Crystal & Symmetry & Theory & V/N [Å³/atom] \\
\hline
cubic Sc$_{2}$RuAl & Fm$\bar{3}$m & DFT-r2SCAN & 17.7 \\
La2CoVO6 & P21/c & DFT-r2SCAN & 12.0 \\
orthorhombic Ba$_{2}$CdSnO$_{5}$ & Ima2 & DFT-r2SCAN & 16.6 \\
monoclinic Ti$_{2}$GaGeC & P2$_{1}$/m & DFT-r2SCAN & 14.6 \\
cubic Pd$_{4}$In$_{3}$GaSb$_{4}$ & P$\bar{4}$3m & DFT-r2SCAN & 22.1 \\
Ba4Sn3O10 & Cmce & DFT-r2SCAN & 16.4 \\
monoclinic Li$_{2}$Ba$_{2}$SrCaSi$_{2}$N$_{6}$ & C2/c & DFT-r2SCAN & 14.8 \\
tetragonal Ga$_{2}$Sb$_{4}$O$_{8}$S & P$\bar{4}$2$_{1}$c & r²SCAN+rVV10 & 14.5 \\